{"formula": "Ag₂Ga₂GeO₆", "sg": "C2/m, No. 12", "xc": "WC", "conduction-band effective mass [mₑ]": 0.38}
{"formula": "Ba₂SrSi₃O₉", "sg": "R-3m, No. 166", "xc": "TASK", "conduction-band effective mass [mₑ]": 0.46}
{"formula": "BeZnCd2SeTe3", "sg": "Cm", "xc": "DFT-PBEsol", "conduction-band effective mass [mₑ]": 0.11}
{"formula": "CuAg₃Cd₂Si₂Te₈", "sg": "C2, No. 5", "xc": "HLE16", "conduction-band effective mass [mₑ]": 0.15}
{"formula": "Ba₄Zn₄P₂BiSbO₂", "sg": "P1, No. 1", "xc": "hybrid DFT (HSE06)", "conduction-band effective mass [mₑ]": 0.27}
{"formula": "BiSbSeTe2", "sg": "R-3m", "case": "sheet, 2 layers", "xc": "HSE06+D3(BJ)", "conduction-band effective mass [mₑ]": 0.10}
{"formula": "sodium iridium sulfide (NaIrS₂)", "sg": "P-3m1, No. 164", "xc": "DFT (r2SCAN)", "conduction-band effective mass [mₑ]": 0.41}
{"formula": "Ca₅MgTeS₅", "sg": "Cm, No. 8", "xc": "DFT (r2SCAN)", "remark": "doubtful", "conduction-band effective mass [mₑ]": 0.44}
{"formula": "molybdenum telluride (MoTe₂)", "sg": "P-6m2, No. 187", "case": "atomically thin sheet, 1-layer slab", "xc": "EV93", "conduction-band effective mass [mₑ]": 0.54}
{"formula": "LaNiBi intermetallic", "sg": "F-43m, No. 216", "xc": "r2SCAN+rVV10", "conduction-band effective mass [mₑ]": 0.52}
{"formula": "Sc2In3N5", "sg": "R3m", "xc": "DFT-PBEsol", "conduction-band effective mass [mₑ]": 0.16}
{"formula": "LaAgOSe", "sg": "P4/nmm, No. 129", "xc": "r2SCAN+D4", "conduction-band effective mass [mₑ]": 0.30}
{"formula": "Ag₂HgSI₂", "sg": "Cmc2₁, No. 36", "xc": "DFT-PBEsol", "conduction-band effective mass [mₑ]": 0.21}
{"formula": "H₂InCl₅", "sg": "P1, No. 1", "xc": "rev-vdW-DF2", "conduction-band effective mass [mₑ]": 0.76}
{"formula": "RaBiSbO₆", "sg": "C2, No. 5", "xc": "DFT-PBEsol", "conduction-band effective mass [mₑ]": 0.42}
{"formula": "tin zinc sulfide (SnZnS₂)", "sg": "Cm, No. 8", "case": "atomically thin sheet, 2-layer", "xc": "rVV10", "conduction-band effective mass [mₑ]": 0.42}
{"formula": "sodium indium rhodium selenide (Na₄In₃RhSe₈)", "sg": "R-3m, No. 166", "xc": "MGGAC", "conduction-band effective mass [mₑ]": 0.48}
{"formula": "aluminum vanadium oxide (AlVO₄)", "sg": "C2/m, No. 12", "xc": "BEEF-vdW", "remark": "doubtful", "conduction-band effective mass [mₑ]": 3.11}
{"formula": "magnesium mercury sulfide (MgHg₃S₄)", "sg": "P-43m, No. 215", "xc": "DFT-PBEsol", "conduction-band effective mass [mₑ]": 0.05}
{"formula": "NaLiAl2Se4", "sg": "I-4", "xc": "LDA+SOC", "conduction-band effective mass [mₑ]": 0.23}
{"formula": "Ga₂BP₃", "sg": "Cm, No. 8", "xc": "hybrid DFT (HSE06)", "conduction-band effective mass [mₑ]": 0.31}
{"formula": "Janus SnSSe", "sg": "P3m1, No. 156", "case": "atomically thin sheet, 3-layer", "xc": "r2SCAN+D3(BJ)", "conduction-band effective mass [mₑ]": 0.35}
{"formula": "cesium rhodium selenide (CsRhSe₂)", "sg": "R3m, No. 160", "xc": "DFT (r2SCAN)", "conduction-band effective mass [mₑ]": 0.41}
{"formula": "strontium magnesium fluoride (SrMg₂F₆)", "sg": "P-31m, No. 162", "xc": "DFT (r2SCAN)", "conduction-band effective mass [mₑ]": 0.54}
{"formula": "RbCrVCl6", "sg": "P312", "xc": "DFT-PBEsol", "conduction-band effective mass [mₑ]": 3.26}
{"formula": "gallium aluminum nitride (GaAl₄N₅)", "sg": "I-4, No. 82", "xc": "DFT-PBEsol", "remark": "doubtful", "conduction-band effective mass [mₑ]": 0.37}
{"formula": "Rb₂ZrBrCl₅", "sg": "I4mm, No. 107", "xc": "DFT (LDA)", "remark": "doubtful", "conduction-band effective mass [mₑ]": 1.16}
{"formula": "gallium sulfide (Ga₂S₅)", "sg": "C2/m, No. 12", "xc": "DFT (LDA)", "conduction-band effective mass [mₑ]": 0.27}
{"formula": "HfZrSiGeO₈", "sg": "I-4m2, No. 119", "xc": "WC", "conduction-band effective mass [mₑ]": 1.92}
{"formula": "cesium lithium silver bromide (CsLiAg₂Br₄)", "sg": "I222, No. 23", "xc": "BLYP", "conduction-band effective mass [mₑ]": 0.54}
{"formula": "rubidium lithium zinc telluride (RbLiZnTe₂)", "sg": "I-4m2, No. 119", "xc": "hybrid DFT (HSE06)", "conduction-band effective mass [mₑ]": 0.19}
{"formula": "potassium copper telluride (KCuTe)", "sg": "P-6m2, No. 187", "xc": "r2SCAN+SOC", "conduction-band effective mass [mₑ]": 0.13}